crystal; symmetry; method; remark; result
Zn3BeS4; #160; r²SCAN; -; K0 82 GPa
ordered MgHf0.25Ti0.75N2; #12; an optimally tuned hybrid (PBE-based); -; "optimally tuned short-range exact-exchange fraction 16.2 %; quadratic spread of the Wannier function used to tune the functional 1.76 Å²"
ordered Cd0.4Zn0.6O; #33; r²SCAN; -; "D_calc 6.20 g/cm^3; energy relative to competing phases 32 meV/atom; cohesion energy 3.51 eV per atom"
Pd3PtAl3Ge(10-11) surface; #146; r²SCAN; -; "adsorption energy E_ads of H at the r2SCAN level -0.25 eV; adsorption energy E_ads of S at the r2SCAN level -1.19 eV; E_ads(H) − E_ads(S) (r2SCAN) 0.94 eV"
HgVO3(111) surface; #2; r²SCAN+rVV10; perhaps lowered by a distortion; γ_surf 0.64 J/m²
Ba3ZrTi2N6; #59; r²SCAN; -; calculated min. direct gap 1.26 eV
LiNi6In13; #119; r²SCAN; -; volume per atom 19.2 Å³ per atom
Ce2Ta2C3; #12; GGA-PBEsol; -; net spin moment 0.00 μB/atom
CaMg3O4; P63/mmc; r²SCAN; -; net spin moment 0.00 μB/atom
Cu7Si6O18; R3; r²SCAN; -; K0 83 GPa
Sr4Al5SiAsO12; I-4; HSE; -; calculated energy band gap 2.24 eV
ScMoN2; #62; revTPSS; -; volume per atom 10.6 Å³ per atom